compound	system	method	remark	result
interstitial H in amorphous In-Ga-Zn-O with an In:Ga:Zn atomic ratio of 2:2:1	32 sampled sites that can trap electrons, Fermi level at the conduction band minimum	DD-PBE0	a learned potential made the glass	share of sites whose stable charge is +1 84 %; share of sites whose stable charge is -1 16 %
interstitial H in amorphous In-Ga-Zn-O with an In:Ga:Zn atomic ratio of 1:1:2	32 sampled sites that can trap electrons, Fermi level at the conduction band minimum	r2SCAN	a learned potential made the glass	share of sites whose stable charge is +1 100 %
V_O containing one H in amorphous In_1Ga_4Zn_1O_x	24 sampled sites that can trap electrons, Fermi level at the conduction band minimum	HSE06	a learned potential made the glass; not checked against measurements	share of sites whose stable charge is +1 100 %
H_i defect in amorphous Ga-Zn oxide, cation ratio Ga:Zn = 1:2	27 sampled sites that can trap electrons, Fermi level at the conduction band minimum	HSE06 (relaxed in HSE06)	a learned potential made the glass	share of sites whose stable charge is +1 100 %
H_i defect in amorphous In-Zn oxide, cation ratio In:Zn = 1:3	28 sampled sites that can trap electrons, Fermi level at the conduction band minimum	HSE06	a learned potential made the glass	share of sites whose stable charge is +1 100 %
one H trapped in an O vacancy in amorphous In2O3	8 sampled sites that can trap electrons, Fermi level at the conduction band minimum	r2SCAN	a learned potential made the glass; not checked against measurements	share of sites whose stable charge is +1 100 %
V_O containing one H in amorphous In_3Ga_1Zn_2O_x	17 sampled sites that can trap electrons, Fermi level at the conduction band minimum	DD-PBE0	a learned potential made the glass; not checked against measurements	share of sites whose stable charge is +1 100 %
V_O containing one H in amorphous In_1Ga_1Zn_4O_x	18 sampled sites that can trap electrons, Fermi level at the conduction band minimum	HSE06	a learned potential made the glass; not checked against measurements	share of sites whose stable charge is +1 100 %